{"compound": "BiSrBa(010) surface", "space_group": "#44", "system": "10.4 Å slab", "method": "PBE+D3", "calculated band gap [eV]": 0.00}
{"compound": "lithium metagermanate(100) surface", "space_group": "#36", "system": "14.4 Å slab", "method": "PBE+D3", "valence band maximum below the vacuum level [eV]": 6.33}
{"compound": "CuCa2O2Br2", "system": "sheet", "method": "PBE", "work function φ [eV]": 5.45}
{"compound": "ordered InSe0.5S0.5", "space_group": "#186", "method": "PBE+D3", "average electron effective mass [mₑ]": 0.10}
{"compound": "NiAs-type CuSn", "system": "neutral O_i, Cu-rich case, periodic cell with 32 atoms", "method": "r²SCAN", "remark": "doubtful: it includes the strain energy of another functional's geometry", "E_f [eV]": -0.21}
{"compound": "orthorhombic tungsten diphosphide(010) surface", "system": "16.6 Å slab", "method": "MACE-MPA-0 (machine-learned potential)", "E_surf [J/m²]": 1.20}
{"compound": "L10 CuNi(110) surface", "system": "7.0 Å slab", "method": "WC", "E_surf [J/m²]": 2.50}
{"compound": "indium", "system": "(0001) film, approximately 14 Å thick", "method": "r²SCAN", "N(E) within ~0.2 eV of EF [states/eV per atom]": 0.545}
{"compound": "PbTaSe2(11-20) surface", "space_group": "#187", "system": "5.1 Å slab", "method": "r2SCAN+rVV10", "remark": "doubtful: it includes the strain energy of another functional's geometry", "E_surf [J/m²]": 1.04}
{"compound": "4H-tin disulfide", "space_group": "#186", "system": "sheet, 1 layer thick", "method": "PBE+D3(BJ)", "formation energy per atom [eV per atom]": -0.48}
{"compound": "LiP5(100) surface", "space_group": "#33", "system": "10.5 Å slab", "method": "PBE", "valence band maximum below the vacuum level [eV]": 4.47}
{"compound": "Bi2Ca(001) surface", "space_group": "#63", "system": "11.3 Å slab", "method": "PBEsol", "N(E) within ~0.2 eV of EF [states/eV per atom]": 0.610}
{"compound": "ordered Hf0.5Ti0.5GeO4", "space_group": "#21", "method": "MACE-MPA-0 (machine-learned potential)", "mean atomic volume [Å³/atom]": 12.0}
{"compound": "Pb2SSe", "space_group": "R-3m", "system": "(11-20) surface, 8.6 Å film", "method": "HSE03", "valence band maximum below the vacuum level [eV]": 5.08}
{"compound": "β-zirconium nitride chloride", "system": "sheet, 1 layer thick", "method": "PET-MAD-S 1.6+D3(BJ) (machine-learned potential)", "cleaving energy [J/m²]": 0.26}
{"compound": "cadmium stannate", "system": "(010) film, thickness ~10 Å, Zn replacing the outermost Cd atoms", "method": "HSE06", "calculated minimum direct band gap [eV]": 2.535}
{"compound": "germanium phosphide", "space_group": "#12", "system": "sheet, 3-layer-thick film", "method": "PBE+D3(BJ)", "mean nearest-neighbour (NN) spacing [Å]": 2.358, "z_max − z_min of the atomic positions [Å]": 16.85, "average spacing between neighboring layers [Å]": 5.970}
{"compound": "AlIn2Sb3(11-20) surface", "space_group": "#156", "system": "4.5 Å slab", "method": "PBE0@PBE", "calculated band gap [eV]": 2.41}
{"compound": "zinc-blende cadmium sulfide(110) surface", "space_group": "#216", "system": "12.6 Å slab", "method": "rSCAN", "valence band maximum below the vacuum level [eV]": 6.33, "observed": "CdS (phase not stated): ionisation energy = 6.7 eV (single crystal, (110) face, 1x1 surface)"}
{"compound": "Ti3SrBa2O9", "space_group": "#99", "system": "neutral V_Ti (site 3 of 3), 30-atom host supercell", "method": "LDA", "remark": "doubtful: the moment doesn't fit the electron count, so bands are partly filled on this k-mesh", "total magnetization of the cell [μB]": 3.668, "highest spin moment of any atom [μB]": 0.513}
{"compound": "ordered Hf0.5Zr0.5TiN", "space_group": "#65", "method": "PBEsol", "formation energy per atom [eV per atom]": -1.40}
{"compound": "ordered W0.5Mo0.5O2", "space_group": "#8", "system": "sheet, 1 layer thick", "method": "HSEsol", "valence band maximum below the vacuum level [eV]": 7.29}
{"compound": "SnPbSSe(11-20) surface", "space_group": "#160", "system": "8.5 Å slab", "method": "HSE06@PBE", "calculated minimum direct band gap [eV]": 1.666}
{"compound": "KPb", "space_group": "P4/mmm", "method": "LDA", "remark": "doubtful: it includes the strain energy of another functional's geometry", "ΔH_mix from the Fm-3m end members K and Pb [meV atom⁻¹]": -111.4}
{"compound": "cubic SrTiO3", "space_group": "Pm-3m", "system": "neutral O vacancy, 35-atom cell", "method": "PBEsol", "avg. 1NN radial relaxation around the defect (+ outward, − inward) [Å]": 0.148, "displacement d_max of the most displaced host atom [Å]": 0.271}
{"compound": "wurtzite gallium arsenide(10-10) surface", "space_group": "#186", "system": "13.8 Å slab", "method": "PBEsol", "CBM depth below vacuum [eV]": 4.08, "observed": "GaAs (F-43m): electron affinity = 4.07 eV (300 K)"}
{"compound": "Al2NiPt", "space_group": "#139", "system": "Pd_Pt, sublattice concentration 1/8", "method": "r2SCAN+SOC", "N(E) within ~0.4 eV of EF [states/eV per atom]": 0.398}
{"compound": "Sb2SSeI2", "space_group": "#11", "method": "PBE+D3(BJ)", "calculated largest energy gap near the Fermi level [eV]": 1.372, "calculated HOMO-LUMO gap [eV]": 1.372}
{"compound": "W3S4Se2", "space_group": "Cm", "method": "PBE+D3(BJ)", "mean atomic volume [Å³/atom]": 18.2}
{"compound": "PbSiCSn", "space_group": "#8", "method": "LDA", "formation energy per atom [eV per atom]": 0.56}
{"compound": "GaAl2In3Se6", "system": "sheet", "method": "r²SCAN", "remark": "doubtful", "valence band maximum below the vacuum level [eV]": 6.47}
{"compound": "PtPdRb4C4", "space_group": "#12", "method": "PET-OMat-S+D3(BJ) (machine-learned potential)", "mean atomic volume [Å³/atom]": 26.1}